- Na2O [Fm-3m], -3% uniaxial strain along [001]: LAK energy relative to the unstrained cell 3.711 meV/atom, uniaxial stress, positive in tension -2.821 GPa
- ScAlN₂ [P3m1, no. 156], (0001)-plane biaxial strain: +1.6%: PW91 energy relative to the unstrained cell 4.206 meV/atom, mean in-plane stress, positive in tension 3.186 GPa
- Zn₂STe [R3m, no. 160], (0001)-plane biaxial strain: +0.75%: GGA-PBE energy relative to the unstrained cell 1.074 meV/atom, mean in-plane stress, positive in tension 0.871 GPa
- GaAlN2 [P3m1], +2.4% biaxial strain in the (0001) plane, other dimensions held: RPBE energy relative to the unstrained cell 16.91 meV/atom, mean in-plane stress, positive in tension 9.603 GPa
- B1 lead telluride, (001)-plane biaxial strain: +1.5%: GGA-PBE energy relative to the unstrained cell 5.046 meV/atom, mean in-plane stress, positive in tension 1.504 GPa
- zinc aluminate spinel, uniaxially strained by +0.8% along [001]: PBEsol+D3 energy relative to the unstrained cell 0.339 meV/atom, uniaxial stress, positive in tension 1.458 GPa
- GaBP₂ [P4̄m2, no. 115], biaxially strained by +3% in the (001) plane, cell otherwise fixed: SevenNet-l3i5 (machine-learned potential) energy relative to the unstrained cell 23.50 meV/atom, mean in-plane stress, positive in tension 7.643 GPa
- MgZnO₂ [P4̄m2, no. 115], (100)-plane biaxial strain: +1%: CHGNet 0.3.0 (machine-learned potential) energy relative to the unstrained cell 1.384 meV/atom, mean in-plane stress, positive in tension 1.823 GPa
- zinc-blende boron nitride, uniaxially strained by -2.4% along [110]: PET-OMat-S (machine-learned potential) energy relative to the unstrained cell 10.03 meV/atom, uniaxial stress, positive in tension -22.60 GPa
- rock-salt barium sulfide, biaxially strained by +1.5% in the (111) plane, cell otherwise fixed: PET-OMat-S (machine-learned potential) energy relative to the unstrained cell 4.413 meV/atom, mean in-plane stress, positive in tension 1.356 GPa
- MAX-phase Ti₂CGe, (0001)-plane biaxial strain: +1%: MACE-MPA-0 (machine-learned potential) energy relative to the unstrained cell 2.669 meV/atom, mean in-plane stress, positive in tension 3.131 GPa
- LiBC (lithium borocarbide) [P6₃/mmc, no. 194], uniaxially strained by +1% along [11̄00]: GGA-PBE energy relative to the unstrained cell 1.387 meV/atom, uniaxial stress, positive in tension 6.100 GPa